{"formula": "the second transition state in the aqueous oxidation of the Si-H bond of Si(SiH3)(SnH3)(OH)-H (a cluster model of SiGeSn) by HO2⁻", "case": "3 further explicit waters, etchant at 1 mol/L, multistep oxidation; at this point: H-O forms, Si-H breaks, O-O breaks and 2 H transfers", "xc": "ωB97M-V/SMD//B3LYP-D4", "remark": "probably too high, as this functional overestimates saddles with a long O-O bond", "Si-H Wiberg bond order (bond to the leaving group)": 0.57, "intrinsic atomic orbital charge on the central Si [e]": 0.91, "intrinsic atomic orbital charge on the leaving H [e]": -0.12}